Calculated properties

bare Mo(110) slab, surface Mo atom (bonded to 10 Mo, and to N of the adsorbate; 0.1 Å above the adsorbate-free surface's top heavy atom) beside reacted N2O (split into N2 (on Mo) and O (on Mo)), θ = 0.89 nm⁻² by r²SCAN on r²SCAN+rVV10 geometries (remark: other products may be lower) → Bader charge on Mo in the ground state 0.30 e, Bader charge on core-ionised Mo, counting the hole's positive charge -0.14 e